Computed values

| compound | symmetry | system | method | remark | result |
|---|---|---|---|---|---|
| GaSO3H | P-1 | - | DFT (PBEsol) | - | elastic Debye temperature 260.6 K |
| Pt2Cu | Pnma | (001) surface, 16.2 Å film | MEAM (force field) | - | surface energy 1.72 J/m2 |
| Y3ZrRh4 | P4/mmm | - | hybrid DFT (HSE06) | - | density of states within about 0.4 eV of the Fermi level 0.446 states/eV per atom |
| Cu2MnSiS4 | I-42m | - | SevenNet-0 (machine-learned potential) | - | shear modulus (Hill average) 21.01 GPa; Young's modulus (Hill average) 57.70 GPa; elastic constant C11 91.28 GPa; elastic constant C12 68.11 GPa; elastic constant C13 66.31 GPa; elastic constant C33 97.01 GPa |
| Ni3Cu3S8 | R-3m | - | rev-vdW-DF2 | - | density of states within about 0.4 eV of the Fermi level 0.667 states/eV per atom |
| Sc3Pt2Au | P4/mmm | neutral antisite Sc on the Pt sublattice, supercell size: 24 atoms, reference: pure elements | r2SCAN+SOC | - | formation energy 2.62 eV |
| Ga2S2Te | I4_1md | substitutional As on the S site, 1 in every 12 substituted | vdW-DF-cx | - | theoretical widest gap near the Fermi level 1.758 eV; theoretical gap between filled and empty levels 0.000 eV |
| Pt6PdSn | P4/mmm | neutral antisite Sn on the Pt sublattice (next to 4 Pd and 8 Pt), supercell size: 32 atoms, reference: pure elements | hybrid DFT (HSE06) | doubtful: it includes the strain energy of another functional's geometry | formation energy -1.86 eV |
| Au2Cu3 | R-3m | (0001) surface, 10.7 Å film | hybrid DFT (HSE06) | - | theoretical band gap 0.00 eV |
| Ba3Sc2TaO9 | P-3m1 | neutral antisite Ba on the Sc sublattice, supercell size: 30 atoms | DFT (r2SCAN) | - | mean outward shift of the defect site's first shell of neighbours 0.257 Å; largest shift of a host atom 0.813 Å |
| VPt3Zn2 | - | slab cut parallel to the (110) plane, thickness ≈ 8 Å, indexed as {110} in the underlying tetragonal cell, Ni substituted for the outermost Pt | DFT (r2SCAN) | doubtful | work function 4.31 eV |
| MnCoO4 | Imma | - | r2SCAN+rVV10 | - | net magnetic moment 0.67 μB/atom |
| SnSiGeSe6 | C2 | - | hybrid DFT (HSE06) | - | theoretical band gap 2.18 eV |
| Pb2Cd2SnSe5 | C2/m | neutral H interstitial, supercell size: 30 atoms | DFT (PBEsol) | - | theoretical gap between filled and empty levels 0.000 eV |
| KCr3O8 | P-1 | neutral vacant O site (site 1 of 3), supercell size: 36 atoms, reference: pure elements | r2SCAN+rVV10 | - | formation energy 4.21 eV |
| open-framework elemental silicon (Si24) | - | Mg on a lattice site (site 3 of 3), 1 in every 60 substituted | hybrid DFT (HSE06) | - | largest spin moment on one atom 0.000 μB |